Computed values

Within PET-OMat-S (machine-learned potential), the (11-20) surface of V2MnCoSb2 (R3m) (6.2 Å film) is found to have a specific surface energy of 1.46 J/m2. The (11-20) surface of MgZn4Te5 (R3m) (4.3 Å film) was studied in WC (remark: doubtful: it includes the strain energy of another functional's geometry), where its specific surface energy equals 0.30 J/m2. A (11-20)-oriented surface of copper chromium diselenide (CuCrSe2) (R3m, rhombohedral) (3.6 Å film) was studied in MACE-MPA-0 (machine-learned potential), where its specific surface energy equals 0.34 J/m2. the RhPtPb4 (110) surface (Cmme, orthorhombic) (10.1 Å film) was studied in DFT-PBEsol (remark: doubtful: it includes the strain energy of another functional's geometry), where its specific surface energy equals 0.70 J/m2. Within PET-OMAD-S (machine-learned potential), the CrB-type scandium monosilicide (001) surface (10.9 Å film) is found to have a specific surface energy of 1.57 J/m2. the WGeSi (001) surface (Cmcm, orthorhombic) (7.0 Å film) was studied in DFT-r2SCAN (remark: doubtful: it includes the strain energy of another functional's geometry), where its specific surface energy equals 2.03 J/m2. the ordered W0.5Mo0.5Si2 (100) surface (C2/m, monoclinic) (15.7 Å film) was studied in PET-OMAD-S (machine-learned potential), where its specific surface energy equals 2.44 J/m2. the ordered Ga0.8Al0.2P (100) surface (Imm2, orthorhombic) (7.8 Å film) was studied in SevenNet-l3i5 (machine-learned potential), where its specific surface energy equals 0.74 J/m2.